DFT-r2SCAN predicts that MgRuGe (P4/nmm) (remark: metallic, and in good metals electrons carry most of the heat) has a bulk-to-shear modulus ratio of 1.96, a longitudinal acoustic velocity of 5.27 km/s, a speed of sound (transverse waves) of 2.90 km/s, a vm of 3.23 km/s, a Debye temperature (ΘD) of 373 K and a minimum phonon thermal conductivity of 0.92 W/m·K.